First-principles data

When Te replacing Se in NiAs-type TiSe (substituted fraction x = 1/18) is calculated with GGA-PBEsol, the substitution energy is 1.34 eV. When Se replacing O (next to 1 Ti and 3 Zn) in ordered inverse spinel Zn$_{2}$TiO$_{4}$ (substituted fraction x = 1/16) is calculated with MACE-MPA-0 (machine-learned potential), the substitution energy is 3.85 eV. When O substituting for N (site 4 of 4) in TaNb6C3N4 [Cm] (1 in 12) is calculated with SevenNet-0 (machine-learned potential), the substitution energy is -1.55 eV. We ran r²SCAN+rVV10 on a Mn atom occupying an Ir lattice site in Al₆Cu₂CoIr [P3m1, no. 156] (sublattice concentration 1/4) and found that its substitution energy is 2.98 eV. When Ge substituting for In in famatinite-type InGa3P4 [I-42m] (1 in 4) is calculated with HSE (remark: doubtful: it includes the strain energy of another functional's geometry), the substitution energy is 1.57 eV. We ran HSE on Mg replacing Ti in TiNb$_{4}$WC$_{4}$ [P$\bar{1}$, no. 2] (substituted fraction x = 1/4) (remark: doubtful: the cell isn't fully relaxed) and found that its substitution energy is 3.14 eV. When H substituting for O in Ca4AsBiO [I4mm] (1 in 5) is calculated with WC (remark: doubtful: it includes the strain energy of another functional's geometry), the substitution energy is 5.83 eV. When Y replacing Sc in ScBiO$_{4}$ [Cmmm, no. 65] (substituted fraction x = 1/4) is calculated with HSE, the substitution energy is 0.14 eV. We ran HSE on Ge replacing Cd in stannite Cu$_{2}$CdSnS$_{4}$ (substituted fraction x = 1/4) (remark: doubtful: it includes the strain energy of another functional's geometry) and found that its substitution energy is 1.99 eV. We ran AM05 on Cd replacing Nb in cubic Laves phase NbCo$_{2}$ (substituted fraction x = 1/8) (remark: doubtful: it includes the strain energy of another functional's geometry) and found that its substitution energy is 2.08 eV. We ran r²SCAN on Cl replacing C in Al$_{4}$CO$_{4}$ [Cmc2$_{1}$, no. 36] (substituted fraction x = 1/4) and found that its substitution energy is 3.34 eV. When Ga replacing Ge in LaTaGe [P4/nmm, no. 129] (substituted fraction x = 1/8) is calculated with r²SCAN, the substitution energy is 0.86 eV. When Cl replacing Se (next to 6 Pb) in PbSnSe$_{2}$ [R$\bar{3}$m, no. 166] (substituted fraction x = 1/16) is calculated with r²SCAN, the substitution energy is -0.17 eV. When Pb replacing Sn in Sc$_{4}$Ru$_{2}$GaSn [R$\bar{3}$m, no. 166] (substituted fraction x = 1/4) is calculated with r²SCAN, the substitution energy is 0.66 eV. We ran r²SCAN on Ge substituting for Ga in CrPt9Ga2 [P4/mmm] (1 in 8) and found that its substitution energy is 0.81 eV. When Sn replacing Zn (site 1 of 3) in Ca$_{2}$Zn$_{4}$InGa$_{3}$ [C222, no. 21] (substituted fraction x = 1/12) is calculated with GGA-PBEsol, the substitution energy is 0.00 eV. We ran MS-PBEl on Sb replacing S (next to 3 Mo) in TaMoSSe$_{3}$ [P3m1, no. 156] (substituted fraction x = 1/6) (remark: doubtful: it includes the strain energy of another functional's geometry) and found that its substitution energy is 1.95 eV. We ran r²SCAN on Mo substituting for Nb (site 3 of 4) in Ta3Nb5P8 [Amm2] (1 in 10) and found that its substitution energy is 0.86 eV. We ran r²SCAN on As replacing Se (site 1 of 2) in MgZn$_{5}$Se$_{4}$Te$_{2}$ [P31m, no. 157] (substituted fraction x = 1/12) and found that its substitution energy is 2.30 eV. We ran r²SCAN on Be replacing Cd in CdSiP$_{2}$ chalcopyrite (substituted fraction x = 1/8) and found that its substitution energy is 0.13 eV. We ran r²SCAN on Sn replacing Sb in La$_{2}$YSb$_{2}$ [P4/mbm, no. 127] (substituted fraction x = 1/16) and found that its substitution energy is 0.77 eV. When B substituting for Zn in ZnAlPS [R3m] (1 in 16) is calculated with DFT-LDA (remark: doubtful), the substitution energy is 3.12 eV. We ran vdW-DF2 on Pb replacing Sb in Ti$_{4}$AuSbN$_{2}$ [P$\bar{6}$m2, no. 187] (substituted fraction x = 1/4) (remark: doubtful: it includes the strain energy of another functional's geometry) and found that its substitution energy is 0.35 eV. When Sb replacing Pb (8-fold site) in orthorhombic PbZrO$_{3}$ (substituted fraction x = 1/8) is calculated with MACE-MPA-0 (machine-learned potential), the substitution energy is 0.52 eV.